Q: What does HSE06 hybrid DFT give for triclinic Cs2CuO8Se2 in P-1?
A: The calculated smallest direct gap is 4.19 eV.

Q: What does r2SCAN meta-GGA give for tetragonal As2Si2TiV in P4mm?
A: The calculated band gap Eg is 0.00 eV.

Q: What does r2SCAN meta-GGA give for AgTi2Se4 in P2/m?
A: The electronic density of states at the Fermi level N(EF) is 0.49 per eV per atom.

Q: What does r2SCAN meta-GGA give for HfMnGe in P4/nmm?
A: The d(log moment)/d(log volume) is 2.20 and the bulk modulus −V(∂P/∂V) is 83.9 GPa.

Q: What does r2SCAN meta-GGA give for Ca2IrGa2 in C2/m?
A: The density of states at the Fermi level with spin-orbit coupling is 0.45 per eV per atom.

Task: estimate the HSE06 hybrid DFT result for monoclinic Cl7GaPb3 in C2/m.
Answer: calculated band gap Eg 4.00 eV

Task: estimate the r²SCAN+rVV10 result for triclinic C16H16N4O3 in P-1.
Answer: average volume per atom 9.3 Å³ per atom

Q: What does r2SCAN meta-GGA give for tetragonal Ag4YZr in P4/mmm?
A: The (ρλ)_max (worst transport axis) is 68.9 ×10⁻¹⁶ Ω m².

Task: estimate the r2SCAN meta-GGA result for tetragonal Ga3LaNi in I-4m2.
Answer: 5d-projected local density of states at the Fermi level per eV per lanthanum atom 0.62, 4f-projected local density of states at the Fermi level per eV per lanthanum atom 0.076, 3d-projected local density of states at the Fermi level per eV per nickel atom 0.67, 4s-projected local density of states at the Fermi level per eV per gallium atom 0.027 and 4p-projected local density of states at the Fermi level per eV per gallium atom 0.24

Q: What does r²SCAN+U give for monoclinic MnO5S in C2/c?
A: The electron effective mass for density of states calculations is 16 m_0, the 300 K effective density of conduction-band states NC is 1.6e+21 cm^-3, the energy separation to the next conduction band of the same spin is 0.00 eV, the hole effective mass mh* is 2.1 m_0, the hole DOS effective mass is 10 m_0 and the NV (300 K) is 8.2e+20 cm^-3.

Task: estimate the r2SCAN meta-GGA result for RbK3H4 in Pm-3m.
Answer: electron effective mass m* 0.56 m_0

Q: What does r2SCAN meta-GGA give for tetragonal AsCu4LaP2 in P4/nmm?
A: The imaginary dielectric function ε2 (interband only) at 0.5 eV is 8.5, the imaginary dielectric function ε2 (interband only) at 0.75 eV is 3.0, the imaginary dielectric function ε2 (interband only) at 1 eV is 6.4, the imaginary dielectric function ε2 (interband only) at 1.25 eV is 9.8, the imaginary dielectric function ε2 (interband only) at 1.5 eV is 21 and the imaginary dielectric function ε2 (interband only) at 2 eV is 20.